DFT results

[r2SCAN+D3(BJ)] Ga₂NP in #156: D(E) averaged from about 0.4 eV below to about 0.4 eV above EF = 0.057 states/eV per atom